{"compound": "Zr15C10N2O3", "space_group": "P-1", "system": "far pair", "method": "MS-PBEl", "density of states within about 0.4 eV of the Fermi level [states/eV per atom]": 0.289}
{"compound": "CoPtNi2Al2", "space_group": "P4mm", "method": "GGA-PBEsol", "density of states within about 0.4 eV of the Fermi level [states/eV per atom]": 0.810, "spin polarisation near the Fermi level [%]": -29.85, "largest spin moment on one atom [μB]": 1.193}
{"compound": "tetragonal SrZn4Si3", "space_group": "P4/mmm", "system": "neutral Zn vacancy defect (Vac_{Zn}), supercell of 32 atoms", "method": "r2SCAN+SOC", "density of states within about 0.4 eV of the Fermi level [states/eV per atom]": 0.232}
{"compound": "rhombohedral AgSb3", "space_group": "R-3m", "system": "neutral Ag vacancy defect (Vac_{Ag}), supercell of 52 atoms", "method": "MGGAC", "density of states within about 0.4 eV of the Fermi level [states/eV per atom]": 0.488}
{"compound": "YAlGe", "space_group": "I4/mmm", "system": "Cd substituting for Al, 1 in 10", "method": "HSE", "density of states within about 0.4 eV of the Fermi level [states/eV per atom]": 0.339}
{"compound": "tetragonal Y2Pd4ZnSi3", "space_group": "P-4m2", "system": "Ag dopant on a Zn site (Ag_{Zn}), substituted fraction x = 1/4", "method": "r2SCAN+SOC", "density of states within about 0.4 eV of the Fermi level [states/eV per atom]": 0.516}
{"compound": "Pd2P", "space_group": "P31m", "system": "Zn substituting for Pd (11-fold site), 1 in 18", "method": "EV93", "density of states within about 0.4 eV of the Fermi level [states/eV per atom]": 0.512}
{"compound": "monoclinic Y6Sb5Se", "space_group": "C2/m", "method": "GGA-PBEsol", "density of states within about 0.4 eV of the Fermi level [states/eV per atom]": 0.211, "shear modulus (Hill average) [GPa]": 40.56, "Young's modulus (Hill average) [GPa]": 101.5, "Poisson's ratio (Hill average)": 0.251, "longitudinal speed of sound in a polycrystal [km/s]": 4.473, "transverse speed of sound in a polycrystal [km/s]": 2.579}
{"compound": "NiSi", "space_group": "Pmmn", "system": "Zn substituting for Si, 1 in 16", "method": "BLYP", "density of states within about 0.4 eV of the Fermi level [states/eV per atom]": 0.234}
{"compound": "cubic TiCo4Ni", "space_group": "F-43m", "method": "r²SCAN", "remark": "doubtful", "density of states within about 0.4 eV of the Fermi level [states/eV per atom]": 1.072, "spin polarisation near the Fermi level [%]": -61.80, "largest spin moment on one atom [μB]": 1.802}
{"compound": "Sc3Co8Cu", "space_group": "Cm", "system": "Ru substituting for Co (site 2 of 4), 1 in 24", "method": "HSE", "density of states within about 0.4 eV of the Fermi level [states/eV per atom]": 0.309, "spin polarisation near the Fermi level [%]": 8.63, "net spin moment of the cell [μB]": 35.37, "largest spin moment on one atom [μB]": 2.064}
{"compound": "monoclinic Ba3Zn4Ga2", "space_group": "C2/m", "system": "neutral antisite Ga on the Zn sublattice (Ga_{Zn}) (next to 2 Ga and 1 Zn), supercell of 27 atoms", "method": "HSE", "density of states within about 0.4 eV of the Fermi level [states/eV per atom]": 0.704}
{"compound": "orthorhombic Nb2C (diniobium carbide)", "space_group": "Pnma", "system": "Si dopant on a C site (Si_{C}), substituted fraction x = 1/8", "method": "HISS", "density of states within about 0.4 eV of the Fermi level [states/eV per atom]": 0.233}
{"compound": "hexagonal FeIrGa", "space_group": "P-62m", "system": "neutral O interstitial (O_{i}), supercell of 27 atoms", "method": "HSE", "density of states within about 0.4 eV of the Fermi level [states/eV per atom]": 0.180, "spin polarisation near the Fermi level [%]": 33.07, "net spin moment of the cell [μB]": 32.01, "largest spin moment on one atom [μB]": 3.485}
{"compound": "trigonal ScZr3Zn8", "space_group": "P3m1", "system": "neutral antisite Sc on the Zr sublattice (Sc_{Zr}) (next to 12 Zn and 4 Zr), supercell of 36 atoms", "method": "r2SCAN+D3(BJ)", "density of states within about 0.4 eV of the Fermi level [states/eV per atom]": 0.854}
{"compound": "rhombohedral BaRhPd2Ga4", "space_group": "R-3m", "system": "neutral Ga vacancy defect (Vac_{Ga}) (13-fold site), supercell of 32 atoms", "method": "GGA-PBEsol", "density of states within about 0.4 eV of the Fermi level [states/eV per atom]": 0.442}
{"compound": "D022 niobium trialuminide", "system": "In dopant on an Al site (In_{Al}) (site 2 of 2), doped with 6.67% indium", "method": "LDA (VWN)", "density of states within about 0.4 eV of the Fermi level [states/eV per atom]": 0.189}
{"compound": "rhombohedral SnGe11", "space_group": "R3", "system": "neutral Ge vacancy defect (Vac_{Ge}) (site 4 of 7), supercell of 48 atoms", "method": "r2SCAN+SOC", "density of states within about 0.4 eV of the Fermi level [states/eV per atom]": 0.151}
{"compound": "orthorhombic Pt2CuAl6", "space_group": "Immm", "system": "neutral antisite Al on the Cu sublattice (Al_{Cu}), supercell of 36 atoms", "method": "HSE", "remark": "doubtful", "density of states within about 0.4 eV of the Fermi level [states/eV per atom]": 0.332}
{"compound": "Zr5Zn2Sn", "space_group": "Fmmm", "system": "neutral Zn vacancy (site 1 of 2), 32-atom cell", "method": "GGA-PBEsol", "density of states within about 0.4 eV of the Fermi level [states/eV per atom]": 1.260}
{"compound": "monoclinic HgSn3SbAs", "space_group": "P21/m", "method": "PBEsol+D3(BJ)", "density of states within about 0.4 eV of the Fermi level [states/eV per atom]": 0.473}
{"compound": "monoclinic Ca2AuZn3", "space_group": "Cm", "method": "DFT-LDA", "density of states within about 0.4 eV of the Fermi level [states/eV per atom]": 0.551}
{"compound": "rhombohedral Ca2Rh3Pt", "space_group": "R-3m", "system": "Sr dopant on a Ca site (Sr_{Ca}), substituted fraction x = 1/8", "method": "HSE12s", "density of states within about 0.4 eV of the Fermi level [states/eV per atom]": 0.491}
{"compound": "cubic MgNbRuNi", "space_group": "F-43m", "method": "BEEF-vdW", "density of states within about 0.4 eV of the Fermi level [states/eV per atom]": 0.803}